Simulation summary

| compound | space group | functional | largest acousto-optic figure of merit for longitudinal sound [10⁻¹⁵ s³/kg] | largest Brillouin figure n⁷p²/ρv [10⁻⁹ m² s/kg] | change of the mean refractive index with pressure [10⁻³ per GPa] | largest stress-optic coefficient [per TPa] |
|---|---|---|---|---|---|---|
| bismuth vanadium oxide (Bi3VO7) | P-1 | r2SCAN+rVV10 | 27.00 | 735 | 19.07 | 11.33 |
| ordered ZnTe0.5Se0.5 | R3m | r2SCAN+rVV10 | 7.57 | 25.1 | -3.76 | 25.7 |
| magnesium beryllium telluride (MgBe2Te3) | Cc | r2SCAN+rVV10 | 5.25 | 216.4 | 6.03 | 21 |
| Dy2CF2 | P-3m1 | r2SCAN+rVV10 | 12.83 | 283 | 2.94 | 16.62 |
| Zn2GeTe4 | I-42m | r2SCAN+rVV10 | 155.90 | 2946.5 | 46.90 | 34.47 |
| ordered CdTe0.25S0.75 | P-43m | r2SCAN+rVV10 | 8.45 | 20.0 | -3.47 | 34.34 |
| B-type Dy2O3 | - | r2SCAN+rVV10 | 0.87 | 56.9 | 1.20 | 4.80 |
| Cu2MgSiSe3S | Cm | r2SCAN+rVV10 | 6.90 | 203.9 | -0.60 | 34.58 |
| calcium titanium tin oxide (CaTi2SnO6) | Amm2 | r2SCAN+rVV10 | 14.66 | 619 | 12.67 | 7.20 |
| beryllium phosphide (BeP2) | C2/c | r2SCAN+rVV10 | 4.93 | 1045.7 | 4.68 | 13.5 |
| indium tungsten oxide (In6WO12) | R-3 | r2SCAN+rVV10 | 1.15 | 71.7 | -2.47 | 5.94 |
| LaNb7O12 | P21/c | r2SCAN+rVV10 | 18.10 | 630.9 | 5.13 | 11.94 |